Computed values

crystal & system & theory & remark & E_diss at 0 K [eV] \\
\hline
unimolecular decomposition AlH2F⁻ → H + AlHF⁻ in vacuum & - & ωB97M-V//ωB97X-D3(BJ) & not checked against measurements & 2.48 \\
gas-phase dissociation GeEt2Cl2⁺ → GeEtCl2 + C2H5⁺ & - & ωB97M-V//ωB97X-D3(BJ) & not checked against measurements & 1.76 \\
gas-phase dissociation SnMe3(OMe)⁺ → SnMe3⁺ + OCH3 & - & ωB97M-V//ωB97X-D3(BJ) & not checked against measurements & 1.22 \\
the gas-phase dissociation Te(CF3)Cl⁻ → TeCl + CF3⁻ & - & ωB97M-V//ωB97X-D3(BJ) & not checked against measurements & 2.30 \\
gas-phase dissociation APTES⁺ → CH3CH2OSi(CH2CH2)(OCH2CH3)2⁺ + CH2NH2 & parent molecule: (3-aminopropyl)triethoxysilane & ωB97M-V//ωB97X-D3(BJ) & not checked against measurements & 1.77 \\
cleavage of free MgCl(SH)⁺ into Mg(SH) and Cl with the charge retained on the Cl fragment & - & ωB97M-V//ωB97X-D3(BJ) & not checked against measurements & 8.19 \\
WF⁻ + OH dissociation channel of gas-phase WF(OH)⁻ & - & ωB97M-V//ωB97X-D3(BJ) & not checked against measurements & 4.94 \\
gas-phase dissociation Nb(OMe)⁺ → Nb⁺ + OCH3 & - & ωB97M-V//ωB97X-D3(BJ) & not checked against measurements; unsure, as CCSD(T) disagrees; an atom's spin-orbit lowering may be too small & 4.65 \\
the gas-phase dissociation Si2H5(NiPr2)⁺ → SiH2(NiPr2) + SiH3⁺ & parent molecule: (diisopropylamino)disilane & ωB97M-V//ωB97X-D3(BJ) & not checked against measurements & 3.66 \\
gas-phase dissociation InCl2(OEt)⁺ → InCl2 + OEt⁺ (rearranged) & - & ωB97M-V//ωB97X-D3(BJ) & not checked against measurements; the ion is at best metastable & -0.19 \\
loss of NH3⁺ from gaseous AlH3(NH3)⁺ to leave neutral AlH3 & - & ωB97M-V//ωB97X-D3(BJ) & not checked against measurements & 2.33 \\
the gas-phase dissociation BBr3(thf)⁻ (in loosely held pieces) → BBr3⁻ + THF & thf: tetrahydrofuran & ωB97M-V//ωB97X-D3(BJ) & not checked against measurements & 0.33 \\
unimolecular decomposition SiBr2I2⁻ → Br + SiBrI2⁻ in vacuum & - & ωB97M-V//ωB97X-D3(BJ) & not checked against measurements & 1.95 \\
dissociation of In(SiH3)⁺ into In⁺ and SiH3 in the gas phase & - & ωB97M-V//ωB97X-D3(BJ) & not checked against measurements & 0.66 \\
the gas-phase dissociation NOI⁺ → NI + O⁺ & - & ωB97M-V//ωB97X-D3(BJ) & not checked against measurements & 10.22 \\
Ge(OH)3⁺ + F dissociation pathway of isolated GeF(OH)3⁺ & - & ωB97M-V//ωB97X-D3(BJ) & not checked against measurements & 1.74 \\